Formula, Space group, Case, Theory, Calculated band gap [eV]
CuAuO, Cmme, lattice fixed to that of AgCuO, PBE, 0.00